Task: estimate the ωB97X-D3(BJ) result for gas-phase ligand exchange between SiF<sub>4</sub> and SiH<sub>2</sub>Cl<sub>2</sub> to form SiClF<sub>3</sub> and SiH<sub>2</sub>ClF.
Answer: R_Si–F (reacting bond in reactant 1) 1.57 Å, Mayer bond order (MBO) of the reactive Si–F bond in the first reactant 1.20, Hirshfeld partial charge on the Si atom of the first reactant 0.69 e, length of the silicon–chlorine bond that reacts in the second reactant 2.04 Å, Mayer's bond order for the reacting silicon-chlorine bond in the second-listed reactant 1.18 and Hirshfeld atomic charge q(Si) in the second reactant 0.35 e

Q: What does r2SCAN give for an O atom (bonded to 3 In; 3.67 Å from the defect) at an O vacancy (charge 0; the missing O was bonded to 4 In; nearest metals In at 2.1 Å, In at 2.2 Å, In at 2.6 Å, In at 2.7 Å and Zn at 3.3 Å) in amorphous InZnO_x (In/Zn = 5/1) (remark: not checked against measurements; a learned potential made the glass; the structure isn't a minimum in HSE06; with the core hole its sign may differ)?
A: The ΔE<sub>B</sub>(O 1s, initial state) with respect to the pristine-film O average is -0.17 eV and the initial-state ΔBE(O 1s) vs. the same atom without the defect is 0.14 eV.

Q: What does transition-state theory on r2SCAN+rVV10 give for a single Cu adatom at a close-packed step, with Al in every second site of its edge, of Cu(100) (remark: this method missed its lab check on barriers; the added element's arrangement is assumed)?
A: The terrace hopping rate per path at 25 °C is 89 s⁻¹, the terrace hopping rate per path at 100 °C is 12000 s⁻¹, the terrace hopping rate per path at 250 °C is 3.2e+06 s⁻¹ and the terrace hopping rate per path at 400 °C is 7.2e+07 s⁻¹.

Q: What does r2SCAN+rVV10 on rescaled r2SCAN geometries give for an interstitial hydrogen atom in cubic gold [Fm-3m] (a further low-energy defect structure, 3 Au adjacent to the H atom, which lies 1.73 Å from the closest ideal Au site) (remark: not checked against measurements)?
A: The energy above the r2SCAN ground-state configuration (H coordinated by 4 Au, ZPE not included) is 0.12 eV.

Task: estimate the HSE06 result for substitutional Al_Si in the a-SiO<sub>2</sub>-based stack between Mo(110) electrodes, O excess 1.8 nm⁻² (distance to the outermost electrode plane 3.2 Å, interface 1, in am-SiO<sub>2</sub>, coordination 4 O, sheet density 8.9×10¹³ cm⁻²) (remark: one site in one model; includes a wider rearrangement of the stack; a hybrid's energy for a metal is a doubtful reference; not checked against measurements).
Answer: formation energy at the electrode's Fermi level (against fcc Al and Si) -1.21 eV

Task: estimate the ωB97M-V//ωB97X-D3(BJ) result for the gas-phase dissociation Pd(allyl)H⁻ → PdH + allyl⁻ (remark: not checked against measurements).
Answer: energy of dissociation at 0 K 2.39 eV

Q: What does HSE06 at r2SCAN's lattice give for Te on Si's site next to interstitial C in diamond cubic Si [Fd-3m] (charge +2, C1 symmetry, local vibrational mode: the highest of 5, mainly a stretch of Si-C)?
A: The harmonic vibrational frequency (64-site supercell, single k-point) is 899 cm-1.

Q: What does r2SCAN with spin–orbit coupling give for cubic CrGa<sub>4</sub> [Im-3m] (geometry optimized at the r²SCAN level)?
A: The product of bulk resistivity and electron mean free path, ρ₀λ, for constant mean free path is 109 ×10⁻¹⁶ Ω m².

Q: What does ωB97M-V//PBE0-D3(BJ) give for the gas-phase reaction SiHCl3 + NH3 → SiHCl2(NH2) + HCl (remark: not checked against measurements; the barrier from the reactants' complex may be much higher)?
A: The single-step enthalpy barrier at 298 K from separated reactants is 53.4 kJ mol⁻¹, the Δ‡G (one step, 298 K, 1 bar, from separated reactants) is 96 kJ mol⁻¹, the Δ‡G (one step, 500 K, 1 bar, from separated reactants) is 126 kJ mol⁻¹ and the Δ‡G (one step, 700 K, 1 bar, from separated reactants) is 156 kJ mol⁻¹.

Q: What does LAK on r2SCAN geometries give for InGaZnO4 (R3m) with Al on 25% of the Zn sites (3.1×10²¹ cm⁻³) (crystal with Ga and Zn in separate layers, periodic array of neutral dopants, at the undoped r2SCAN lattice, no spin-orbit coupling) (remark: the same calculation in HSE06 missed its lab check)?
A: The calculated band gap change of the undoped host at the same electron concentration in a jellium background is 0.034 eV, the absorption-edge upshift ΔE (undoped host + jellium, same electron concentration n) is 2.003 eV, the electron optical mass in the jellium-doped pure host at equal carrier density is 0.644 m₀ and the bare free-carrier plasmon energy of the impurity-free host with the same number of added electrons in jellium is 2.56 eV.

Q: What does RPBE-D3//r2SCAN+rVV10 give for AlMe2Cl adsorbed on AlN(0001), with three F for every four top Al atoms (coverage 1.00 per nm², reacted: split into AlC2H6 (on Al and F) and Cl (on Al), 1 Al-Cl bond opened) (remark: not checked against measurements; the slab has an unscreened polarization field; counts from the monomer, though the vapour can be largely dimers; other products may be lower)?
A: The reaction energy for chemisorption from the gas, with reaction at the surface (negative = exothermic) is -3.31 eV.

Task: estimate the r2SCAN+rVV10 result for an inhibitor layer of butylamine (bound by BuNH2 + OH* → C4H10N* + H2O) on OH-terminated amorphous HfO<sub>2</sub> (6.7 OH nm⁻²) (A = 1.19 nm², θ = 0.8 molecules nm⁻²) (remark: one patch of a glass that a learned potential made).
Answer: mean nitrogen-hafnium bond length to the surface 2.29 Å, mean q<sub>B</sub> of the largest adsorbed fragment of each molecule -0.62 e and difference in cell dipole moment, inhibited minus uninhibited surface (positive if its positive end points outward) 0.02 e Å